DFT results

CdCu2GeSSe3(010) surface (Cm), film 12.0 angstroms in thickness | DFT (PBEsol) | electron affinity (EA): 4.68 eV
AgBi2Se3Cl (P21/m), (010) surface, 10.2 Å film | r2SCAN meta-GGA | electron affinity (EA): 4.00 eV
BrF2K3(100) surface (Immm), film 6.4 angstroms in thickness | HSE06 hybrid DFT | electron affinity (EA): 1.20 eV
LaCuO3 (Ama2), (010) surface, 19.0 Å film | r2SCAN+rVV10 | electron affinity (EA): 4.05 eV
AtFPb, sheet | HSE06 hybrid DFT | electron affinity (EA): 4.01 eV
Na2PtI6 (R-3), sheet, 1 layer | DFT-LDA | electron affinity (EA): 5.13 eV
BaClN3(010) surface (P21/m), film 8.9 angstroms in thickness | BEEF-vdW | electron affinity (EA): 1.93 eV
CeO4Sr2(100) surface (Pbam), film 15.2 angstroms in thickness | r2SCAN+D3(BJ) | electron affinity (EA): 2.76 eV